PBEsol predicts that intermetallic ZrNbFe3Co (R3m, no. 160) has a magnetic moment of 0.00 Bohr magnetons per atom.